At the rev-vdW-DF2 level, BOH* → OH* + B* on Ru(0001) (remark: this method missed its lab check) shows an activation barrier from the adsorbed reactant of 1.85 eV.
According to optB88-vdW//rev-vdW-DF2, the reaction MoO2Br* → MoO2* + Br* on Mo(321) (remark: the same calculation in rev-vdW-DF2 missed its lab check) has an activation barrier from the adsorbed reactant of 0.11 eV.
According to optB88-vdW//rev-vdW-DF2, decomposition of adsorbed CCHCO to adsorbed CHC and adsorbed CO on the Rh(211) surface (remark: the same calculation in rev-vdW-DF2 missed its lab check) has an activation barrier from the adsorbed reactant of 0.42 eV.